{"formula": "α-copper indium diselenide", "case": "neutral copper on the indium site, 32-atom supercell, elemental reference states", "xc": "MACE-MPA-0 (machine-learned potential)", "defect formation energy [eV]": 0.96}